DFT results

| Crystal | Symmetry | Case | Method | Remark | Magnetization M [Bohr magnetons per atom] |
|---|---|---|---|---|---|
| HfO8TiV2 | Pm | - | LDA+U | - | 0.2 |
| AuCrHfSi2 | I-4m2 | - | r²SCAN | - | 0.6 |
| double perovskite Ca2CrO6Sb | - | (010)-oriented surface, film thickness 8.3 Å | r²SCAN | - | 0.2 |
| CsCuF3 | P4/mbm | - | r2SCAN+D3(BJ) | - | 0.2 |
| Al2NbRh | - | (110)-cut slab, thickness: approx. 8 Å, indexing: ordered cell, substitution: Co for outermost Al | GGA-PBEsol | - | 0.1 |
| CrCs4Se4 | I-42m | - | r²SCAN | - | 0.2 |
| ScFeGe | I4/mmm | (001) surface, 12.5 Å film | r²SCAN | doubtful | 0.1 |
| MnNi5 | P-62m | (10-10)-oriented surface, film thickness 11.1 Å | optB88-vdW | - | 1.1 |
| Co3Fe4 | I4/mmm | (101)-oriented surface, film thickness 8.3 Å | GGA-PBEsol | - | 2.3 |
| Co2Pt2NiAl | P4mm | - | LDA | - | 0.5 |
| FeMoNiPt | - | (100)-cut slab, ~7 Å thick, outermost Fe replaced by Ru | optB86b-vdW | doubtful | 0.2 |
| AlCo8 | I4/mmm | (110)-oriented surface, film thickness 10.5 Å | BLYP | - | 1.4 |
| NiPt | I41/amd | (001)-oriented surface, film thickness 7.6 Å | GGA-PBEsol | - | 0.5 |
| Hf3InTi2 | - | (010)-cut slab, thickness ≈ 13 Å, indexed as {110} in the underlying tetragonal cell, Mn substituted for the outermost Ti | r²SCAN | - | 0.5 |
| MnPt3 | P63/mmc | (0001)-oriented surface, film thickness 6.8 Å | HSE | - | 1.2 |
| Mg2Sc2MnS6 | C2/m | (110) surface, 10.4 Å film | r²SCAN | - | 0.5 |
| stannite copper iron tin sulphide | - | - | HSE03 | not the ground state | 0.5 |
| Co8N | Fm-3m | (111)-oriented surface, film thickness 8.2 Å | GGA-PBEsol | - | 1.3 |
| GaMn2Mo | Fm-3m | (110)-oriented surface, film thickness 8.2 Å | optB86b-vdW | doubtful | 1.1 |
| BaFeP2W | I-4m2 | (100)-oriented surface, film thickness 3.8 Å | r²SCAN | - | 0.5 |
| Ca6O7SV | F-43m | - | r²SCAN | - | 0.1 |
| Co4PtZn4 | Cm | - | LDA | - | 0.5 |
| CoCu2Ni3Pt2Ru8 | I4mm | - | r²SCAN | - | 0.3 |
| CuMgO4Si | Imma | - | HSE | - | 0.1 |
| Co3Cu | P4/mmm | - | r²SCAN | - | 1.3 |
| Sr2FeMoO6 (strontium iron molybdate) | I4/m | (100)-oriented surface, film thickness 5.5 Å | GGA-PBEsol | - | 0.4 |
| CoIr3 | I4/mmm | (100)-oriented surface, film thickness 3.7 Å | LDA | - | 0.5 |
| Ta3VPt8Ni4 | I222 | - | HSE | - | 0.2 |
| MgSnTm | I4/mmm | - | r²SCAN | - | 0.5 |
| CrCo8 | I4/mmm | - | GGA-PBEsol | doubtful | 0.9 |
| MnN3Sr3 | P63/m | (0001)-oriented surface, film thickness 10.4 Å | vdW-DF | - | 0.1 |
| Cl6Rb2Re | Fm-3m | (111)-oriented surface, film thickness 23.0 Å | HSEsol | not the ground state | 0.3 |